[N12] monoclinic Cd3ZnHgSe3Te2 [Cm]: energy of mixing ΔE_mix (reference states: Cd3Zn2Se3Te2 and Cd3Hg2Se3Te2, both in space group Cm) = -0.010 meV per atom